Simulation summary

crystal & symmetry & system & method & remark & result \\
\hline
monoclinic hafnium oxide & - & F at an interstitial site neighboring Nb on the Hf site, charge +1, spin 1/2, about C1 symmetry, nucleus: Hf with 7 O at 2.04 to 2.24 Å, 4.23 Å from the atom with the most spin & r2SCAN on HSE06 geometries & - & Voronoi atomic spin population ρ 0.005 electrons \\
hydroxyl-covered α-Al2O3(1-102) bearing 4.1 bridging and 4.1 terminal OH per nm² & - & surface Al atom (bonded to 5 O, and to O of the adsorbate; 1.6 Å below the adsorbate-free surface's top heavy atom; one of 2 alike) beside reacted acetylacetone (enol) (split into C5H7O2 (on Al) and H (on O)), at a coverage of 0.82/nm² & PBEsol ΔSCF on r2SCAN+rVV10 geometries & its calibration, in a metal, may not carry over; other products may be lower & Al 2p3/2 core ionization energy (relative to the vacuum level of the surface with no adsorbate, calibrated using one experimental peak) 79.18 eV \\
wurtzite gallium nitride & P63mc, hexagonal & Ca on the Ga site neighboring B on the Ga site, charge -1, Cs symmetry, local vibrational mode: the 7th highest of 8 found about its light atoms, in a phonon gap & r²SCAN & the structure may be metastable in r2SCAN & polar angle θ of the displacement relative to c (defect B) 79 deg \\
H3PO4-assisted hydrolysis of the Ge–Si bond in the SiGe cluster model GeH3-SiH3 in aqueous solution & - & 1 M etchant, +3 explicit H2O, direct reaction, no adduct formed & B3LYP-D4/C-PCM & this method missed its lab check; ωB97M-V's barriers for Ge and SiGe are far above those from measured etch rates & G(top) − G(bottom) at 25 °C for the two points that set the ωB97M-V barrier 195.0 kJ mol⁻¹ \\
gaseous Sb(tBu)Cl2 & - & name: (tert-butyl)dichloroantimony & G0W0@ωB97X-D3(BJ)//ωB97X-D3(BJ) & not checked against measurements & electron binding energy of occupied level 2, numbered downward from the highest with degenerate levels taken together 11.1 eV; electron binding energy of occupied level 3, numbered downward from the highest with degenerate levels taken together 11.3 eV; electron binding energy of occupied level 4, numbered downward from the highest with degenerate levels taken together 11.5 eV; electron binding energy of occupied level 5, numbered downward from the highest with degenerate levels taken together 12.0 eV; electron binding energy of occupied level 6, numbered downward from the highest with degenerate levels taken together 12.3 eV; electron binding energy of occupied level 7, numbered downward from the highest with degenerate levels taken together 12.4 eV \\
surface reaction CH2(ads) → CH(ads) + H(ads) on ScSi(010) with mixed Sc/Si termination (c < a < b) & - & - & harmonic transition-state theory on rev-vdW-DF2 & this method missed its lab check on barriers & decadic logarithm of the forward rate coefficient in s⁻¹ at 200 °C 4.3; decadic logarithm of the forward rate coefficient in s⁻¹ at 300 °C 5.8; decadic logarithm of the forward rate coefficient in s⁻¹ at 400 °C 6.9; 300 °C reverse rate constant per site at unit coverages, log10(k/s⁻¹) 3.6 \\
bare Mo(110) & - & band of the up-and-down vibration of H bonded to three Mo (mixed with the in-plane vibration of H bonded to three Mo; one mode per cell) at the reacting site after the step C5H5* → C5H4* + H* (earlier: Cp is adsorbed alone), 1.1 nm² cell & rev-vdW-DF2 & such values missed their lab check in r2SCAN+rVV10; the product may have lower forms & harmonic vibrational frequency 1186 cm^-1 \\
substitutional F on the O site in amorphous In-Ga-O (In:Ga = 1:1) & - & on a threefold O site with Ga (1.84, 1.84 Å) and In (2.18 Å) neighbors in the defect-free host, Fermi energy at the conduction band edge, with respect to ½F2 and ½O2 & DD-PBE0 & a learned potential made the glass; not checked against measurements; one site in one model; includes a lasting rearrangement of the glass & ΔEf (charge +1) 0.00 eV \\
amorphous In-Ga oxide (In:Ga = 1:5) & - & Ga atom (bonded to 4 O; 2.94 Å from the defect) at interstitial H (charge -1; as a hydroxyl; nearest metals Ga at 2.2 Å, Ga at 2.3 Å, Ga at 2.3 Å, Ga at 2.6 Å and Ga at 2.7 Å) & LAK on r2SCAN geometries & such values missed their lab check; a learned potential made the glass; metals trap two of the electrons, and in HSE06 such forms are almost never as stable as charge +1; includes a lasting rearrangement of the glass; the sign means little, as η is near 1 & nuclear quadrupole coupling constant C_Q of ⁷¹Ga -19.8 MHz \\
non-crystalline In–Ga–Zn oxide with [In]:[Ga]:[Zn] = 2:1:3 & - & O atom (neighbours Zn at 1.89 Å (which has 5 O), Ga at 1.92 Å (4 O), Zn at 1.97 Å (4 O), In at 2.45 Å (6 O); 3.93 Å from the defect) at an O vacancy (charge +2; the missing O was bonded to 2 In, 1 Ga and 1 Zn; nearest metals In at 2.2 Å, Ga at 2.3 Å, In at 2.3 Å, Zn at 2.9 Å and Zn at 3.4 Å), broadened by 1 eV, energy scale aligned to the experimental peak of ZnO & LAK with a full core hole on r2SCAN geometries & not checked against measurements; a learned potential made the glass; includes a lasting rearrangement of the glass & O K-edge σ_abs at peak 1 of 3 0.67 Mb; peak absorption cross section at the oxygen K edge (2nd peak out of 3) 1.06 Mb; O K-edge XAS peak height (absolute cross section, 3rd of 3 peaks) 0.45 Mb \\
Ru(0001)-(1×1)-H with H in all fcc hollows & - & N atom (in C8H22N2Si; bonded to H, C and Si) of reacted SiH2(NHtBu)2 (turned into C8H23N2Si (with H from the slab, on Ru)), at a coverage of 0.63/nm² & RPBE ΔSCF on r2SCAN+rVV10 geometries & its lab check passed, but had no case like this; other products may be lower & N 1s BE (vs. EF, one-point calibration to experiment) 398.50 eV \\
aqueous HO2⁻ etch step that breaks the Si-O bond of the SiO2 model cluster Si(OH)F2-OSi(OH)3 but not the etchant's O-O bond & - & extra explicit waters: 3, etchant: 1 M, mechanism: associative & PBE0-D3(BJ)/SMD//B3LYP-D4 & this method missed its lab check & G_rel of the reactant complex (RC) at 25 °C, with the infinitely separated reactants set to zero -52.8 kJ mol⁻¹; activation free energy ΔG‡ from the isolated reactants to TS1 at 25 °C (H transfer with formation of the Si-O bond) -12.8 kJ mol⁻¹; ΔG of the first intermediate (adduct) vs. separated reactants at 25 °C -43.5 kJ mol⁻¹; ΔG_TS2 relative to the free reactants (Si-O bond forming, T = 25 °C) 2.5 kJ mol⁻¹; ΔG of the second intermediate vs. separated reactants (adduct, 25 °C) -6.5 kJ mol⁻¹; G_rel of the 3rd TS (3 H transfers, T = 25 °C, separated reactants as reference) 19.3 kJ mol⁻¹ \\
bare (100)-oriented silicon surface with asymmetric dimers in a primitive (2×2) pattern & - & surface Si atom (bonded to 3 Si, and to Cl of the adsorbate; 0.4 Å below the adsorbate-free surface's top heavy atom; one of 4 alike) beside intact adsorbed MoCl5, at a coverage of 0.85/nm² & r2SCAN+rVV10 & may be in another magnetic state; at best metastable, as a reacted form is lower & minimum bond distance r_min(Si–Si) 2.36 Å; longest Si–Si bond length 2.41 Å; d(Si–Cl_ads) 2.25 Å \\
O vacancy occupied by a single H atom in amorphous In2O3, 150-atom cells & - & total charge +1, r(H–In)₁ = 1.92 Å, r(H–In)₂ = 1.95 Å, r(H···O) = 2.79 Å to the nearest O & r²SCAN & a learned potential made the glass; this method's wavenumbers just missed their lab check & highest H vibrational frequency in the harmonic approximation 1367 cm^-1; H Bader charge -0.46 e \\
amorphous In-Zn mixed oxide with a molar In-to-Zn ratio of 1:2 & - & H atom (neighbours Zn at 1.66 Å (which has 4 O), In at 1.84 Å (4 O); nearest O at 2.56 and 2.67 Å) at an O vacancy holding two H (charge 0; as two H on metals; the missing O was bonded to 2 In and 1 Zn; nearest metals Zn at 1.8 Å, In at 1.9 Å, In at 2.4 Å, In at 3.1 Å and Zn at 3.6 Å) & HSE06 on r2SCAN geometries & such values missed their lab check, which had only other elements; a learned potential made the glass & ²H quadrupole coupling constant C_Q 0.052 MHz; quadrupole asymmetry parameter η 0.64 \\
fluorite calcium fluoride & - & Au on the Ca site & r2SCAN with HSE06 band edges & spin-orbit coupling matters here, and is left out; less sure for a partly filled d or f shell; the host's gap may be too narrow; this method missed its lab check & (+/0) CTL above the VBM 2.71 eV; donor ionization energy (+/0) 6.73 eV; acceptor ionization energy (0/-) 4.37 eV; (0/-) CTL below the CBM 5.08 eV \\
interstitial H near the interface of ZrO2/SiO2 on Si(001) & - & 2.1 Å into the amorphous SiO2 from interface 2, the first interface of SiO2 with ZrO2, bonded to 1 O at charge +1, bonded to 1 Zr at charge -1 & r²SCAN & one site in one model; the same calculation in HSE06 missed its lab check & thermodynamic charge-state transition energy (+1/-1) from the top of the silicon valence band 0.19 eV \\
layered hexagonal (held flat) AlN with Mg on 16.7% of the cation sites and Hf on 16.7% of the cation sites & - & clamped to the wurtzite phase's (0001) plane at +2% biaxial strain, one quasi-random Al32Mg8Hf8N48 cell & HSE06 on r2SCAN+rVV10 geometries & this method missed its lab check & theoretical Eg (counting any defect levels) 1.99 eV \\
gas-phase reaction Ta(SiCl3)Cl4 → TaCl4 + SiCl3 & - & - & a collision-limit estimate on r2SCAN-D4//PBE0-D3(BJ) & not checked against measurements & upper limit of log10 k∞ (k∞ in s⁻¹) at 200 °C 0.2 \\
gaseous MnO2F & - & name: fluorodioxomanganese & B2GP-PLYP-D3(BJ)//ωB97X-D3(BJ) & not checked against measurements; a ground state's spin is unsure; spin-contaminated; this method's vertical and adiabatic electronic energies are in an impossible order, so at least one is poor & vertical electron affinity (VEA) 2.79 eV \\
the reaction RhCl(CO)2* → RhCl(CO)* + CO* on Si-terminated MnP-type RhSi(011) (axes b < a < c) precovered with 12.6 H per nm² & - & 1.58 nm² cell & optB88-vdW//rev-vdW-DF2 & the same calculation in rev-vdW-DF2 missed its lab check on clean surfaces' barriers; the barrier may be too high, as the path starts above the reactants' lowest state; the saddle has no imaginary mode on a rigid slab; the layer rearranges into a higher form than its reference, and a lower one may exist & Ea,app (from the gas-phase reactant) -0.91 eV; ETS(covered) − ETS(clean), both relative to the gas phase 2.14 eV \\
the reaction SiH2I2* → SiHI2* + H* on Si-terminated Mo3Si(110) precovered with 3.7 N(CH3)2 per nm² & - & 1.35 nm² cell & harmonic transition-state theory on rev-vdW-DF2 & this method missed its lab check on clean surfaces' barriers; the layer rearranges into a higher form than its reference, and a lower one may exist; the search may have missed a lower arrangement of the layer; any barrier to entering the layer is left out & log10 of the probability of reaction per impinging gas molecule at 300 °C, provided the layer does not block it 0.0 \\
α-quartz SiO2 & P3221 & C on O's site next to interstitial Li, charge -1 & r²SCAN & such values missed their lab check & initial-state Si 2p core-level shift ΔEB with respect to the perfect crystal for the atom at 5.1 Å from the defect centre -0.06 eV; initial-state O 1s core-level shift ΔEB with respect to the perfect crystal for the atom at 5.2 Å from the defect centre -1.24 eV \\
originally unterminated anatase TiO2(001) in which 3.1 oxygen atoms per nm² have each been exchanged for 2 bromine & - & 1.28 nm² supercell & r2SCAN+rVV10 & a rebuilt layer, which a real surface needn't reach; the starting surface has a lower form & mean QTAIM (Bader) atomic charge of added Br bonded to 1 Ti -0.51 e; mean bonded Br-Ti interatomic distance, added Br attached to 1 Ti 2.394 Å \\
amorphous InGaZnO4 (cooled at 270 K/ps) & - & O atom (of a hydroxyl; neighbours Ga at 1.93 Å (which has 4 O), Zn at 2.00 Å (4 O), Ga at 2.29 Å (5 O); H at 0.968 Å; 0.97 Å from the defect) at interstitial H (charge +1; as a hydroxyl; nearest metals Ga at 2.5 Å, Zn at 2.5 Å, Ga at 2.7 Å, Ga at 3.4 Å and In at 3.4 Å), 1 eV broadening, energy scale calibrated to ZnO's measured peak & r2SCAN with a full core hole & not checked against measurements; a learned potential made the glass & O K-edge σ_abs at peak 1 of 3 1.48 Mb; peak absorption cross section at the oxygen K edge (2nd peak out of 3) 0.69 Mb; O K-edge XAS peak height (absolute cross section, 3rd of 3 peaks) 0.39 Mb \\
non-crystalline In–Ga–Zn oxide with [In]:[Ga]:[Zn] = 4:1:1 & - & In atom (bonded to 6 O; 2.92 Å from the defect) at two interstitial H from a split H2 (charge 0; as one H on metal and a hydroxyl; the metals nearest to either H are In at 1.8 Å, In at 2.6 Å, In at 2.6 Å, In at 2.6 Å and In at 2.7 Å) & LAK on r2SCAN geometries & such values missed their lab check, which had only other elements; a learned potential made the glass & ¹¹⁵In NQCC (C_Q) -181 MHz \\
InP (110) surface, otherwise clean & - & reaction AsH3(g) + CH3* → AsH2* + CH4(g) (exchange with a surface group; the molecule's H atom bonds to the surface group's C atom, and the rest of the molecule stays on the surface) at a surface In atom, H on an adjacent P, 1.47 nm² surface cell & RPBE//r2SCAN+rVV10 & not checked against measurements & E_ads before reaction (negative = bound) -0.07 eV; energy of reaction between isolated reactants and isolated products -1.01 eV; reaction energy from separated reactants to adsorbed products, before desorption -0.84 eV; desorption energy of the gaseous product -0.17 eV \\
wurtzite zinc oxide & P63mc, hexagonal & Si on the Zn site neighboring N on the O site, charge +1, Cs symmetry, local vibrational mode: the 5th highest of 10 & r²SCAN & its lab check passed, but had no case like this; may lie within the host's longitudinal optical band & isotopic shift Δν in the harmonic approximation (³⁰Si relative to ²⁸Si at the Si atom of the defect) -0.5 cm^-1 \\
non-crystalline In–Ga–Zn oxide with [In]:[Ga]:[Zn] = 2:3:1 & - & Ga atom (bonded to 5 O; 3.65 Å from the defect) at an O vacancy holding two H (charge 0; as two H on metals; the missing O was bonded to 1 In, 2 Ga and 1 Zn; nearest metals Ga at 2.0 Å, Ga at 2.2 Å, In at 2.3 Å, Zn at 2.8 Å and Ga at 3.4 Å) & r²SCAN & such values missed their lab check; a learned potential made the glass & nuclear quadrupole coupling constant C_Q of ⁷¹Ga 9.9 MHz; quadrupole asymmetry parameter η 0.51 \\
HfO2 on (001)-oriented Si & - & Si atom (bonded to 3 Si at 2.31 to 2.36 Å and 1 Sb at 2.62 Å; bonded to the added Sb; 2.0 Å into the Si from the interface) at a Si dangling bond (backed by two Si and one O) with Sb in place of the Si (charge 0; 0.1 Å into the Si from the interface) in a stack & HSE06 ΔSCF & atoms' shifts narrowly missed their lab check; one small model of the interface; the frozen core made Si's shifts 12% too large in test molecules & Si 2p core-level shift (CLS) referenced to the same atom in the defect-free cell 0.13 eV \\
O-site vacancy in amorphous quaternary In–Ga–Zn–O, In:Ga:Zn = 1:3:2 & - & 168-atom model no. 1 & DD-PBE0 + transition-state theory with r2SCAN prefactors & a learned potential made the glass; not checked against measurements; corrected for the glass's own relaxation & log10 D (cm²/s) at 100 °C, q = +2 -23.2; log10 D (cm²/s) at 200 °C, q = +2 -18.5; log10 D (cm²/s) at 300 °C, q = +2 -15.6; log10 D (cm²/s) at 400 °C, q = +2 -13.5 \\
c-boron nitride & - & Fe on the B site, neutral charge state, spin magnetic moment 5 μB & r2SCAN + T-matrix & not checked against measurements; leaves out scattering by the defect's spin or reorientation & first (lowest) phonon-scattering resonance frequency, from phase shifts, whether sharp or broad 7.4 THz \\